LDA predicts that a BiPb(001) slab [Fm-3m, cubic] (9.6 Å thick film) (remark: doubtful: it includes the strain energy of another functional's geometry) has a γ_surf of 0.40 J m⁻². PBE gives the point defect B_N (site 3 of 4) in Ti3Hf2CN4 [R3m, rhombohedral] (with 8.33% boron) a DOS within ~0.4 eV of EF of 0.324 states/eV per atom.